{"compound": "[WO₂(C₆H₅O₇)(OH)]²⁻ in aqueous solution", "system": "distorted octahedral, singlet, ligand bound by 1 alcohol O and 2 carboxyl O, protonated at carboxyl O; ligand, in any protonation state: citrate", "method": "B3LYP-D4/C-PCM with no outer waters", "bond length from W to the ligand's alcohol O [Å]": 1.959, "shortest W–O bond distance to the ligand's carboxyl O [Å]": 2.228, "longest W–O(carboxyl) bond length [Å]": 2.276, "length of the terminal W–oxo bond [Å]": 1.750, "r(W-OH) [Å]": 1.941}
{"compound": "[WO₂(C₄H₄O₆)(OH)]- in aqueous media", "system": "distorted octahedral, singlet, ligand bound by 1 alcohol O and 2 carboxyl O, protonated at alcohol O and carboxyl O; ligand, in any protonation state: L-tartrate", "method": "B3LYP-D4/C-PCM with no outer waters", "bond length from W to the ligand's alcohol O [Å]": 1.958, "shortest W–O bond distance to the ligand's carboxyl O [Å]": 2.197, "longest W–O(carboxyl) bond length [Å]": 2.554, "shortest bond length from W to oxo [Å]": 1.738, "longest bond length from W to oxo [Å]": 1.746, "r(W-OH) [Å]": 1.927}